Calculated properties

r2SCAN predicts that PuPtH6 (space group R-3m) has an electric field gradient (EFG) Vzz at platinum nuclei of 2.07 ×10²¹ V/m² and an asymmetry parameter of the electric field gradient at Pt of 0.03.
r2SCAN+rVV10 predicts that 1L Sb2Te3 in contact with AuAl2(111) has a change in vacuum level upon adsorption of the 2D material of -0.203 eV.
r2SCAN gives Pd2PtAg5 (space group No. 55) an electric field gradient (EFG) Vzz at platinum nuclei of 4.76 ×10²¹ V/m² and an asymmetry parameter of the electric field gradient at Pt of 0.41.
HSE06 predicts that the N-Si pair (N_O–Si_Al) in rhombohedral lanthanum aluminate (space group No. 167) (remark: shallow levels aren't counted) has a q_min (most negative stable charge) of 0 e.
HSE06 gives N incorporated on the O sublattice in ilmenite-type calcium stannate an ε(0/-) − Ev of 2.75 eV and an Ec − ε(0/-) of 2.04 eV.
r2SCAN gives Mn6AlGe (space group No. 123) a site-projected magnetic moment of Al of -0.09 μ_B and a site-projected magnetic moment of Ge of -0.09 μ_B.
r2SCAN gives TlSrVO4 (space group No. 19) a r.m.s. amplitude of vibration of thallium parallel to the a axis at 298 K of 0.125 Å, a √⟨u_b²⟩ of Tl at 298 K of 0.107 Å, a root-mean-square displacement of thallium along the c axis at 298 K of 0.127 Å, a r.m.s. amplitude of vibration of strontium parallel to the a axis at 298 K of 0.104 Å, a √⟨u_b²⟩ of Sr at 298 K of 0.086 Å and a root-mean-square displacement of strontium along the c axis at 298 K of 0.094 Å.
r2SCAN with spin–orbit coupling predicts that Ti6NbZn (space group No. 123) has an orbital moment per Nb atom (M ∥ a) of -0.006 μ_B.
r2SCAN+rVV10 gives CsMo3Te3 (space group No. 176) an asymmetry parameter of the electric field gradient at Mo of 0.40.
HSE06 with spin–orbit coupling predicts that an InAlN (In content 25%)/AlGaN (Al content 6.25%) heterostructure (substrate: GaN(0001)) (remark: this method failed a lab check: barrier for holes) has a valence band lineup (In0.25Al0.75N measured from Al0.0625Ga0.9375N) of -0.266 eV.
r2SCAN gives BaSm2PtO5 (space group No. 127) a polaron mass for holes of 8.1 m₀.
r2SCAN predicts that the 193Ir Mössbauer spectrum of Sc6IrAg5 (space group Immm) has an Ir Mössbauer ΔEQ of -0.95 mm/s, an electric field gradient (EFG) Vzz at iridium nuclei of -6.12 ×10²¹ V/m² and an asymmetry parameter of the electric field gradient at Ir of 0.21.
HSE06 with spin–orbit coupling gives holes in Ba3Sn2 (space group P43212) a peak relaxation-time-normalized power factor at 300 K of 9.6 ×10¹⁰ W/(m K² s), a peak relaxation-time-normalized power factor at 600 K of 12 ×10¹⁰ W/(m K² s) and a peak relaxation-time-normalized power factor at 900 K of 14 ×10¹⁰ W/(m K² s).
r2SCAN with spin–orbit coupling gives electron carriers in TaVO5 (space group No. 14) a peak relaxation-time-normalized power factor at 300 K of 4.6 ×10¹⁰ W/(m K² s).
r2SCAN gives LaO(O2) (space group No. 63) a phonon entropy at 50 K of 7.2 J/(mol K).
HSE06 with spin–orbit coupling gives free holes in strontium zinc tantalate (space group No. 164) a Seebeck coefficient α for a doping density of 1e+18/cm³ at 300 K of 748 uV/K, a Seebeck coefficient α for a doping density of 1e+19/cm³ at 300 K of 550 uV/K, a Seebeck coefficient α for a doping density of 1e+20/cm³ at 300 K of 356 uV/K and a Seebeck coefficient α for a doping density of 1e+21/cm³ at 300 K of 184 uV/K.
r2SCAN with HSE06 band edges gives W incorporated on the Nb sublattice in monoclinic aluminum niobate (in the growth regime where the defect forms most readily) (remark: further charges may be stable) an E_form (EF at midgap) of -0.82 eV.
r2SCAN+rVV10 predicts that chalcopyrite lithium indium telluride has a Li root mean square displacement (1D RMSD) at 298 K of 0.175 Å, an In root mean square displacement (1D RMSD) at 298 K of 0.141 Å and a Te root mean square displacement (1D RMSD) at 298 K of 0.141 Å.
r2SCAN predicts that YMgInS4 (space group Imma) has a vibrational Helmholtz free energy at 298 K of -8 meV atom⁻¹.
r2SCAN gives VRh4Zn3 (space group Pmmm) a magnetic Curie temperature of 81 K, a mean-field ordering temperature of 99 K, a paramagnetic Curie–Weiss temperature of 99 K, a spin-wave stiffness constant D of 1150 meV Å² and an exchange stiffness constant of 1.6 pJ/m.
GW (G0W0 from r2SCAN) gives CaIrF6 (space group R-3) a calculated VBM–CBM gap of 2.96 eV.
r2SCAN predicts that Hf4Fe3Ir (space group No. 47) has an electric field gradient (EFG) Vzz at iridium nuclei of 16.4 ×10²¹ V/m², an asymmetry parameter of the electric field gradient at Ir of 0.37, a modulus of the iridium nuclear quadrupole coupling e²Qq/h of 324 MHz and a max. NQR freq. (Ir) of 166 MHz.
r2SCAN gives 197Au Mössbauer spectroscopy of Mn2Pd2PtAu2 (space group No. 12) an Au Mössbauer ΔEQ of 0.50 mm/s, an electric field gradient (EFG) Vzz at gold nuclei of 4.32 ×10²¹ V/m² and an asymmetry parameter of the electric field gradient at Au of 0.73.
r2SCAN gives VRuRhPt (space group No. 47) an asymmetry parameter of the electric field gradient at Ru of 0.14.